First-principles data

monoclinic ZnMgSb2O7 (space group No. 5) by r2SCAN+D3(BJ)-ATM → average electronic part of the relative permittivity 3.458, static refractive index n(0) averaged over directions 1.859
NaInH4 (space group Cmcm) by GGA-PBEsol → average electronic part of the relative permittivity 3.358, static refractive index n(0) averaged over directions 1.833